Calculated properties

HSE06 gives Al on Hf's site next to interstitial H in monoclinic HfO2 in P21/c (charge +1, spin 1/2, about C1 symmetry, nucleus: Hf with 7 O at 2.02 to 2.25 Å, 2.2 Å from the atom with the most spin) (remark: a lower, rearranged state exists; the isotropic part lacks core polarization) an A_iso(¹⁷⁷Hf) of -13.4 MHz and an axial part (A∥ − A_iso)/2 of the ¹⁷⁷Hf hyperfine tensor of 0.70 MHz.